Compound  Case  Method  Remark  Result
hydrogenated amorphous silicon, with 10% H (modelled as H12Si108)  reaction Si-H + H2 → Si-H + H2 of one molecule with one Si-H bond, at one 1.49 Å bond picked as typical, with the attacked Si bonded to 1 H and 3 Si, and the leaving H to 1 Si, at the transition state  r2SCAN+rVV10  a learned potential made the glass; other bonds change too  imag. freq. (rest of host fixed) 1573 cm^-1; interatomic distance from the attacked Si center to the leaving-group H 1.72 angstrom; Si(attacked)–H(attacking, from the molecule) distance 1.79 angstrom; interatomic distance between the reacting molecule's attacking H and the migrating H 1.12 angstrom; interatomic distance from the departing H to the transferring H 1.01 angstrom
Si52N56H16 supercell representing Si-rich amorphous SiN:H with 13 at% H  reaction Si-N + NH3 → Si-NH2 + H-N of one molecule with one Si-N bond, at one 1.75 Å bond picked as typical, with the attacked Si bonded to 4 N, and the leaving N to 3 Si at angles of 118° and 127° to the bond, at the transition state  r2SCAN+rVV10  the glass is a bond-switching model; the attacked bond doesn't fully break; a higher saddle may lie on the way  imag. freq. (rest of host fixed) 553 cm^-1; interatomic distance from the attacked Si center to the leaving-group N 2.12 angstrom; d(Si–N) between the attacked atom and the N from the molecule 1.92 angstrom; distance between the attacking molecule's nitrogen and the transferring hydrogen 1.36 angstrom; leaving N–transferred H separation 1.17 angstrom
hydrogenated amorphous silicon carbon nitride (SiCN:H) with 39 at.% H (model composition Si36N22C28H54)  reaction Si-CH3 + CH3OH → Si-OCH3 + CH4 of one molecule with one Si-CH3 bond, at one 1.87 Å bond picked for a low transition state, with the attacked Si bonded to 2 N and 2 C, and the leaving C to 3 H and 1 Si at angles of 109°, 110° and 114° to the bond, at the transition state  r2SCAN+rVV10  the glass is a bond-switching model  imag. freq. (rest of host fixed) 563 cm^-1; interatomic distance from the attacked Si center to the leaving-group C 2.23 angstrom; d(Si–O) between the attacked atom and the O from the molecule 1.89 angstrom; distance between the attacking molecule's oxygen and the transferring hydrogen 1.06 angstrom; leaving C–transferred H separation 1.62 angstrom
methyl-terminated OSG (SiCOH) with Me/Si ≈ 0.67 (Si27C18O45H54 cell)  reaction Si-CH3 + H2O → Si-OH + CH4 of one molecule with one Si-CH3 bond, at one 1.84 Å bond picked as typical, with the attacked Si bonded to 3 O and 1 C, and the leaving C to 3 H and 1 Si at angles of 110°, 111° and 111° to the bond, at the transition state  r2SCAN+rVV10  the glass is a bond-switching model  imag. freq. (rest of host fixed) 1147 cm^-1; interatomic distance from the attacked Si center to the leaving-group C 2.16 angstrom; d(Si–O) between the attacked atom and the O from the molecule 1.80 angstrom; distance between the attacking molecule's oxygen and the transferring hydrogen 1.13 angstrom; leaving C–transferred H separation 1.47 angstrom
Si36O75H6 model of amorphous SiO2 with a 1:6 OH-to-Si ratio  reaction Si-OH + H2O → Si-OH + H2O of one molecule with one Si-OH bond, at one 1.62 Å bond picked as typical, with the attacked Si bonded to 4 O, and the leaving O to 1 H and 1 Si at an angle of 118° to the bond, at the transition state  r2SCAN+rVV10  the glass is a bond-switching model; the highest of 2 saddles  imag. freq. (rest of host fixed) 598 cm^-1; interatomic distance from the attacked Si center to the leaving-group O 1.76 angstrom; d(Si–O) between the attacked atom and the O from the molecule 1.96 angstrom; distance between the attacking molecule's oxygen and the transferring hydrogen 1.41 angstrom; leaving O–transferred H separation 1.08 angstrom
vitreous Si4O5N2  reaction Si-N + HF → Si-F + H-N of one molecule with one Si-N bond, at one 1.62 Å bond picked for a low transition state, with the attacked Si bonded to 4 N, and the leaving N to 2 Si at an angle of 142° to the bond, at the transition state  r2SCAN+rVV10  a learned potential made the glass; the attacked bond doesn't fully break  imag. freq. (rest of host fixed) 532 cm^-1; interatomic distance from the attacked Si center to the leaving-group N 1.67 angstrom; d(Si–F) between the attacked atom and the F from the molecule 2.35 angstrom; distance between the attacking molecule's fluorine and the transferring hydrogen 1.22 angstrom; leaving N–transferred H separation 1.22 angstrom
regular-density glassy SiO2 (structure created by bond switching)  reaction Si-O + HF → Si-F + H-O of one molecule with one Si-O bond, at one 1.62 Å bond picked for a low transition state, with the attacked Si bonded to 4 O, and the leaving O to 2 Si at an angle of 122° to the bond, at the transition state  r2SCAN+rVV10  the glass is a bond-switching model; the attacked bond doesn't fully break  imag. freq. (rest of host fixed) 739 cm^-1; interatomic distance from the attacked Si center to the leaving-group O 1.74 angstrom; d(Si–F) between the attacked atom and the F from the molecule 1.92 angstrom; distance between the attacking molecule's fluorine and the transferring hydrogen 1.19 angstrom; leaving O–transferred H separation 1.20 angstrom
Si40O40N18C10H14 model of amorphous SiOCN with 11 at.% hydrogen  reaction Si-C + H2O → Si-OH + H-C of one molecule with one Si-C bond, at one 1.88 Å bond picked as typical, with the attacked Si bonded to 2 O, 1 N and 1 C, and the leaving C to 2 H and 2 Si at angles of 106°, 106° and 129° to the bond, at the transition state  r2SCAN+rVV10  the glass is a bond-switching model  imag. freq. (rest of host fixed) 1176 cm^-1; interatomic distance from the attacked Si center to the leaving-group C 2.13 angstrom; d(Si–O) between the attacked atom and the O from the molecule 1.78 angstrom; distance between the attacking molecule's oxygen and the transferring hydrogen 1.12 angstrom; leaving C–transferred H separation 1.47 angstrom
hydrogenated a-SiC containing 42 atom % H (Si40C44H60 supercell)  reaction Si-C + H2O → Si-OH + H-C of one molecule with one Si-C bond, at one 1.86 Å bond picked as typical, with the attacked Si bonded to 1 H and 3 C, and the leaving C to 4 Si at angles of 95°, 104° and 109° to the bond, at the transition state  r2SCAN+rVV10  the glass is a bond-switching model  imag. freq. (rest of host fixed) 932 cm^-1; interatomic distance from the attacked Si center to the leaving-group C 2.39 angstrom; d(Si–O) between the attacked atom and the O from the molecule 1.82 angstrom; distance between the attacking molecule's oxygen and the transferring hydrogen 1.12 angstrom; leaving C–transferred H separation 1.58 angstrom
borophosphosilicate glass (BPSG) with 3 B and 2 P atoms per 14 Si atoms (Si28B6P4O75 cell)  reaction B-O + NH3 → B-NH2 + H-O of one molecule with one B-O bond, at one 1.36 Å bond picked as typical, with the attacked B bonded to 3 O, and the leaving O to 1 B and 1 Si at an angle of 127° to the bond, at the transition state  r2SCAN+rVV10  the glass is a bond-switching model  imag. freq. (rest of host fixed) 1002 cm^-1; interatomic distance from the attacked B center to the leaving-group O 1.65 angstrom; d(B–N) between the attacked atom and the N from the molecule 1.55 angstrom; distance between the attacking molecule's nitrogen and the transferring hydrogen 1.46 angstrom; leaving O–transferred H separation 1.12 angstrom
organosilicate glass (SiCOH) with one methyl group to each Si (modelled as Si22C22O33H66)  reaction Si-O + HF → Si-F + H-O of one molecule with one Si-O bond, at one 1.64 Å bond picked for a low transition state, with the attacked Si bonded to 2 O and 2 C, and the leaving O to 2 Si at an angle of 137° to the bond, at the transition state  r2SCAN+rVV10  the glass is a bond-switching model; the highest of 2 saddles  imag. freq. (rest of host fixed) 162 cm^-1; interatomic distance from the attacked Si center to the leaving-group O 1.80 angstrom; d(Si–F) between the attacked atom and the F from the molecule 2.00 angstrom; distance between the attacking molecule's fluorine and the transferring hydrogen 1.41 angstrom; leaving O–transferred H separation 1.04 angstrom
a-SiO_x with x = 1.5 (simulation cell: Si44O66)  reaction Si-O + HF → Si-F + H-O of one molecule with one Si-O bond, at one 1.66 Å bond picked for a low transition state, with the attacked Si bonded to 3 O and 1 Si, and the leaving O to 2 Si at an angle of 121° to the bond, at the transition state  r2SCAN+rVV10  the glass is a bond-switching model; the highest of 2 saddles  imag. freq. (rest of host fixed) 452 cm^-1; interatomic distance from the attacked Si center to the leaving-group O 1.79 angstrom; d(Si–F) between the attacked atom and the F from the molecule 2.08 angstrom; distance between the attacking molecule's fluorine and the transferring hydrogen 1.27 angstrom; leaving O–transferred H separation 1.11 angstrom
vitreous InGaZnO4  reaction Ga-O + H2 → Ga-H + H-O of one molecule with one Ga-O bond, at one 1.84 Å bond picked for a low product, with the attacked Ga bonded to 4 O, and the leaving O to 2 Ga and 1 Zn at angles of 89° and 96° to the bond, at the transition state  r2SCAN+rVV10  a learned potential made the glass; reducing the cations instead may be far more favourable; leaves out any barrier to the bond's final parting  imag. freq. (rest of host fixed) 1186 cm^-1; interatomic distance from the attacked Ga center to the leaving-group O 1.96 angstrom; Ga(attacked)–H(attacking, from the molecule) distance 1.94 angstrom; interatomic distance between the reacting molecule's attacking H and the migrating H 1.00 angstrom; leaving O–transferred H separation 1.25 angstrom
F-doped silicon oxide (SiOF) with 7 at.% F (amorphous Si36F8O68 model)  reaction Si-O + H2 → Si-H + H-O of one molecule with one Si-O bond, at one 1.62 Å bond picked as typical, with the attacked Si bonded to 4 O, and the leaving O to 2 Si at an angle of 128° to the bond, at the transition state  r2SCAN+rVV10  the glass is a bond-switching model; a higher saddle may lie on the way  imag. freq. (rest of host fixed) 898 cm^-1; interatomic distance from the attacked Si center to the leaving-group O 1.81 angstrom; Si(attacked)–H(attacking, from the molecule) distance 1.67 angstrom; interatomic distance between the reacting molecule's attacking H and the migrating H 1.24 angstrom; leaving O–transferred H separation 1.08 angstrom
amorphous Si42C10O64 cell representing H-free SiOC with 9 at.% C  reaction Si-C + H2 → Si-H + H-C of one molecule with one Si-C bond, at one 1.89 Å bond picked as typical, with the attacked Si bonded to 2 O and 2 C, and the leaving C to 4 Si at angles of 84°, 103° and 112° to the bond, at the transition state  r2SCAN+rVV10  the glass is a bond-switching model; other bonds change too  imag. freq. (rest of host fixed) 1183 cm^-1; interatomic distance from the attacked Si center to the leaving-group C 2.35 angstrom; Si(attacked)–H(attacking, from the molecule) distance 1.61 angstrom; interatomic distance between the reacting molecule's attacking H and the migrating H 1.07 angstrom; leaving C–transferred H separation 1.36 angstrom
organosilicate glass (SiCOH) with CH2 as a quarter of its bridges (modelled as Si32C16O48H32)  reaction Si-C + H2 → Si-H + H-C of one molecule with one Si-C bond, at one 1.87 Å bond picked for a low product, with the attacked Si bonded to 2 O and 2 C, and the leaving C to 2 H and 2 Si at angles of 107°, 111° and 116° to the bond, at the transition state  r2SCAN+rVV10  the glass is a bond-switching model; other bonds change too  imag. freq. (rest of host fixed) 1100 cm^-1; interatomic distance from the attacked Si center to the leaving-group C 2.25 angstrom; Si(attacked)–H(attacking, from the molecule) distance 1.69 angstrom; interatomic distance between the reacting molecule's attacking H and the migrating H 1.15 angstrom; leaving C–transferred H separation 1.33 angstrom
Si28B24N54C8H10 model of amorphous SiBCN with 8 at.% hydrogen  reaction Si-N + HF → Si-F + H-N of one molecule with one Si-N bond, at one 1.86 Å bond picked for a low transition state, with the attacked Si bonded to 3 N and 1 C, and the leaving N to 3 Si at angles of 107° and 119° to the bond, at the transition state  r2SCAN+rVV10  the glass is a bond-switching model; the attacked bond doesn't fully break  imag. freq. (rest of host fixed) 176 cm^-1; interatomic distance from the attacked Si center to the leaving-group N 1.95 angstrom; d(Si–F) between the attacked atom and the F from the molecule 2.70 angstrom; distance between the attacking molecule's fluorine and the transferring hydrogen 1.25 angstrom; leaving N–transferred H separation 1.20 angstrom
hydrogenated amorphous silicon nitride (SiN:H) with 20% H (modelled as Si44N62H26)  reaction Si-N + H2O → Si-OH + H-N of one molecule with one Si-N bond, at one 1.79 Å bond picked for a low transition state and for a low product, with the attacked Si bonded to 1 H and 3 N, and the leaving N to 1 H and 2 Si at angles of 109° and 136° to the bond, at the transition state  r2SCAN+rVV10  the glass is a bond-switching model  imag. freq. (rest of host fixed) 538 cm^-1; interatomic distance from the attacked Si center to the leaving-group N 1.97 angstrom; d(Si–O) between the attacked atom and the O from the molecule 1.87 angstrom; distance between the attacking molecule's oxygen and the transferring hydrogen 1.07 angstrom; leaving N–transferred H separation 1.57 angstrom
vitreous AlN  reaction Al-N + H2 → Al-H + H-N of one molecule with one Al-N bond, at one 2.04 Å bond picked for a low transition state, with the attacked Al bonded to 4 N, and the leaving N to 4 Al at angles of 87°, 114° and 116° to the bond, at the transition state  r2SCAN+rVV10  a learned potential made the glass  imag. freq. (rest of host fixed) 283 cm^-1; interatomic distance from the attacked Al center to the leaving-group N 2.85 angstrom; Al(attacked)–H(attacking, from the molecule) distance 1.85 angstrom; interatomic distance between the reacting molecule's attacking H and the migrating H 0.85 angstrom; leaving N–transferred H separation 1.64 angstrom
vitreous GeO2  reaction Ge-O + H2O → Ge-OH + H-O of one molecule with one Ge-O bond, at one 1.76 Å bond picked as typical, with the attacked Ge bonded to 4 O, and the leaving O to 2 Ge at an angle of 126° to the bond, at the transition state  r2SCAN+rVV10  a learned potential made the glass; the highest of 2 saddles  imag. freq. (rest of host fixed) 560 cm^-1; interatomic distance from the attacked Ge center to the leaving-group O 1.95 angstrom; d(Ge–O) between the attacked atom and the O from the molecule 1.99 angstrom; distance between the attacking molecule's oxygen and the transferring hydrogen 1.37 angstrom; leaving O–transferred H separation 1.11 angstrom
vitreous Al2O3  reaction Al-O + HBr → Al-Br + H-O of one molecule with one Al-O bond, at one 1.74 Å bond picked as typical, with the attacked Al bonded to 4 O, and the leaving O to 3 Al at angles of 114° and 116° to the bond, at the transition state  r2SCAN+rVV10  a learned potential made the glass; other bonds change too; the highest of 2 saddles; the attacked bond doesn't fully break; a higher saddle may lie on the way; the search may have missed a lower form  imag. freq. (rest of host fixed) 876 cm^-1; interatomic distance from the attacked Al center to the leaving-group O 1.75 angstrom; d(Al–Br) between the attacked atom and the Br from the molecule 2.90 angstrom; distance between the attacking molecule's bromine and the transferring hydrogen 1.71 angstrom; leaving O–transferred H separation 2.71 angstrom
phosphosilicate glass (PSG) with P:Si = 1:8 (Si32P4O74 model)  reaction Si-O + H2O → Si-OH + H-O of one molecule with one Si-O bond, at one 1.62 Å bond picked for a low transition state, with the attacked Si bonded to 4 O, and the leaving O to 2 Si at an angle of 132° to the bond, at the transition state  r2SCAN+rVV10  the glass is a bond-switching model  imag. freq. (rest of host fixed) 1048 cm^-1; interatomic distance from the attacked Si center to the leaving-group O 1.91 angstrom; d(Si–O) between the attacked atom and the O from the molecule 1.74 angstrom; distance between the attacking molecule's oxygen and the transferring hydrogen 1.19 angstrom; leaving O–transferred H separation 1.25 angstrom
vitreous Zr2Al2O7  reaction Al-O + NH3 → Al-NH2 + H-O of one molecule with one Al-O bond, at one 1.85 Å bond picked as typical, with the attacked Al bonded to 6 O, and the leaving O to 2 Al and 1 Zr at angles of 111° and 114° to the bond, at the transition state  r2SCAN+rVV10  a learned potential made the glass; other bonds change too; the attacked bond doesn't fully break  imag. freq. (rest of host fixed) 571 cm^-1; interatomic distance from the attacked Al center to the leaving-group O 1.92 angstrom; d(Al–N) between the attacked atom and the N from the molecule 2.01 angstrom; distance between the attacking molecule's nitrogen and the transferring hydrogen 1.18 angstrom; leaving O–transferred H separation 1.35 angstrom
vitreous Na2Si2O5  reaction Na-O + H2O → Na-OH + H-O of one molecule with one Na-O bond, at one 2.23 Å bond picked as typical, with the attacked Na bonded to 5 O, and the leaving O to 1 Si and 3 Na at angles of 97°, 97° and 134° to the bond, at the transition state  r2SCAN+rVV10  a learned potential made the glass; other bonds change too; the attacked bond doesn't fully break  imag. freq. (rest of host fixed) 99 cm^-1; interatomic distance from the attacked Na center to the leaving-group O 2.39 angstrom; d(Na–O) between the attacked atom and the O from the molecule 2.28 angstrom; distance between the attacking molecule's oxygen and the transferring hydrogen 2.57 angstrom; leaving O–transferred H separation 0.97 angstrom
vitreous Si3N4  reaction Si-N + NH3 → Si-NH2 + H-N of one molecule with one Si-N bond, at one 1.74 Å bond picked as typical, with the attacked Si bonded to 4 N, and the leaving N to 3 Si at angles of 109° and 130° to the bond, at the transition state  r2SCAN+rVV10  a learned potential made the glass; the attacked bond doesn't fully break; a higher saddle may lie on the way  imag. freq. (rest of host fixed) 940 cm^-1; interatomic distance from the attacked Si center to the leaving-group N 1.92 angstrom; d(Si–N) between the attacked atom and the N from the molecule 1.85 angstrom; distance between the attacking molecule's nitrogen and the transferring hydrogen 1.36 angstrom; leaving N–transferred H separation 1.19 angstrom
vitreous HfSiO4  reaction Si-O + H2 → Si-H + H-O of one molecule with one Si-O bond, at one 1.59 Å bond picked for a low transition state, with the attacked Si bonded to 4 O, and the leaving O to 1 Si and 1 Hf at an angle of 103° to the bond, at the transition state  r2SCAN+rVV10  a learned potential made the glass; the attacked bond doesn't fully break  imag. freq. (rest of host fixed) 1283 cm^-1; interatomic distance from the attacked Si center to the leaving-group O 1.68 angstrom; Si(attacked)–H(attacking, from the molecule) distance 1.81 angstrom; interatomic distance between the reacting molecule's attacking H and the migrating H 1.08 angstrom; leaving O–transferred H separation 1.18 angstrom